DFT results

Mg3RhGa2 (Immm); r2SCAN+SOC (remark: doubtful: it includes the strain energy of another functional's geometry); E_form -0.36 eV/atom
HfVSnS6 (Cm); LDA (remark: doubtful: it includes the strain energy of another functional's geometry); E_form -0.98 eV/atom
Pt5Cu2Ga (Pbam); PET-OMAD-S (machine-learned potential); E_form -0.29 eV/atom
RhGa4 (P-421c); HSE06 (remark: doubtful: it includes the strain energy of another functional's geometry); E_form -0.39 eV/atom
Ba5Ag (P4/mmm); HSE06 (remark: doubtful: it includes the strain energy of another functional's geometry); E_form -0.05 eV/atom
Sc2HfGe2 (P4/mbm); HSE06 (remark: doubtful: it includes the strain energy of another functional's geometry); E_form -0.79 eV/atom
LiCaSn (P-6m2); r2SCAN; E_form -0.65 eV/atom
ordered Ba0.5Sr0.5Te (R-3m); r2SCAN+D3(BJ); E_form -2.09 eV/atom
ordered ScTe0.5S0.5 (P63/mmc); PBEsol; E_form -1.68 eV/atom
SrRh2Bi2 (P21/m); MS0 (remark: doubtful: it includes the strain energy of another functional's geometry); E_form -0.46 eV/atom
SrO2 (Immm); HSE06; E_form -1.92 eV/atom; vs observed: SrO2 (I4/mmm): formation enthalpy -651 kJ/mol
Mo8IrRuPt4Ni2 (Imm2); r2SCAN; E_form -0.07 eV/atom
Ge2Si7C3 (Cm); HSE06 (remark: doubtful: it includes the strain energy of another functional's geometry); E_form 0.28 eV/atom
Al2In4N4SbP (Cm); MACE-MPA-0 (machine-learned potential); E_form -0.19 eV/atom
LiAg5Sc2Bi4 (C2/m); PBEsol; E_form -0.21 eV/atom
La8AgCu2 (C2/m); PET-OMAD-S (machine-learned potential); E_form -0.21 eV/atom